DFT results

Task: estimate the r²SCAN+rVV10 result for O5 Sc2 V1 (Cmc2_1, orthorhombic) (remark: the magnetic order is undecided).
Answer: magnetic moment 0.12 μB per atom

Q: What does r²SCAN+rVV10 give for the (001) surface plane of As3 Lu3 Mg1 Te1 (P4/nmm, tetragonal)?
A: The work function is 4.67 eV.

Task: estimate the r2SCAN result for TaNi5PtTe2 (C2/m).
Answer: formation energy -0.23 eV per atom

Q: What does r²SCAN+rVV10 give for Bi1 Li7 Te2 (Immm, orthorhombic)?
A: The volume is 21.2 Å³ per atom.

Q: What does r2SCAN give for B4 C4 Li1 Th1 (P4/mnc, tetragonal)?
A: The magnetic moment is 0.00 μB per atom.

Task: estimate the r²SCAN+rVV10 result for the (101) surface plane of Cu1 Pt2 (Pnma, orthorhombic).
Answer: surface energy 2.13 J/m²

Task: estimate the the study of a defect (r²SCAN, against HSE06's band edges, with one trapped carrier's self-interaction removed) result for a H_{i} center in Ba3 Sn2 Te6 (R-3c, rhombohedral).
Answer: defect's formation energy in mid-gap, under the growth that favours it 1.32 eV

Task: estimate the r²SCAN+U, at the ground state's structure result for H-LaBO3.
Answer: estimated depth of Ce³⁺'s 5d level below the conduction band 0.68 eV

Q: What does r2SCAN give for ScHfTi2N4 (R3m)?
A: The volume is 10.5 Å³ per atom.

Task: estimate the r²SCAN+rVV10 result for Cs2 Nd2 S1 Se3 (R-3m, rhombohedral).
Answer: volume 33.4 Å³ per atom

Task: estimate the r²SCAN+U result for Co2 F2 O3 Te1 (Pnma, orthorhombic).
Answer: shear modulus 44 GPa and Young's modulus 111 GPa

Task: estimate the r²SCAN+U result for T′-La4Ni3O8.
Answer: density 6.87 g/cm³ and energy above competing phases 122 meV/atom